Simulation summary

According to r²SCAN, an O atom (bonded to 2 Ga and 1 Zn at 1.81 to 1.99 Å) in amorphous Ga-Zn-O with Ga:Zn = 2:1 (no defects, quench #5) (remark: such values missed their lab check; a learned potential made the glass) has an oxygen-17 quadrupolar coupling C_Q of 5.29 MHz and an asymmetry parameter of the nuclear quadrupole interaction of 0.32.